DFT results

With r²SCAN, we obtain for the (110) surface of Sn2Au2PdSb2 [C2/m] (film 11.9 angstroms in thickness) a ⟨dNN⟩ of 2.710 angstrom, a film thickness (nucleus to nucleus) of 10.66 angstrom and a shortest nearest-neighbor distance of 2.685 angstrom.

With LDA, we obtain for Na5KP2 [P-6m2] (remark: doubtful: it includes the strain energy of another functional's geometry) a ΔH_mix relative to Na3P (P63/mmc) and K3P (P63/mmc) of 53.66 meV atom⁻¹.

With HSE06, we obtain for a neutral iridium vacancy in IrMnTiGe [F-43m] (32-atom supercell, referenced to the pure elements) (remark: doubtful: it includes the strain energy of another functional's geometry) a formation energy of 2.18 eV.

With PBEsol, we obtain for a neutral Sb vacancy in CaZnSbH [P3m1] (36-atom cell, from the pure elements) (remark: doubtful) a formation energy of 2.30 eV.

With HSE06, we obtain for Zr2Hf2N3 [C2/m] a DOS near EF (about ±0.2 eV) of 0.314 states/eV per atom.

Calculations on the (110) surface of SrHN [I4mm] (film 10.6 angstroms in thickness) with HISS yield a calculated direct gap Eg,dir of 2.315 eV.

Calculations on the (010) surface of Ga2Ni4Y2Sr [C2/m] (film 8.1 angstroms in thickness) with MACE-MPA-0 (machine-learned potential) yield a surface energy per unit area of 1.17 J m⁻².

With r²SCAN, we obtain for WMoCr [P4/nmm] a DOS near EF (about ±0.2 eV) of 0.553 states/eV per atom.